[MS2] In2GaAlP4 (space group P3m1, #156): calculated bandgap = 1.1 eV [experiment: Al0.25Ga0.25In0.5P (alloy, F-43m): band gap = 2.25 eV (disordered alloy, at direct-indirect crossover composition)]